Computed values

DFT (r2SCAN) run on Pb3Si2C3 (Fmm2) finished: energy of formation = 0.7 eV/atom
DFT (PBEsol) run on Zr5MoN6 (P-3m1) finished: energy of formation = -1.7 eV/atom
DFT (PBEsol) run on Ba3PdO4 (I4/mmm) finished: energy of formation = -2.1 eV/atom
RPA@r²SCAN run on intermetallic NbTi (Cmmm) finished: energy of formation = 0.1 eV/atom
DFT (r2SCAN) run on HfGe3O8 (P2/m) finished: energy of formation = -2.2 eV/atom
TM run on NbCoNiSi2 (niobium cobalt nickel silicide) (I-4m2) finished: energy of formation = -0.7 eV/atom
DFT (PBEsol) run on Ca2HfNbN4 (P2/m) finished: energy of formation = -1.5 eV/atom
DFT-LDA run on LiZn2AlSe4 (lithium zinc aluminum selenide) (I-4) finished: energy of formation = -0.9 eV/atom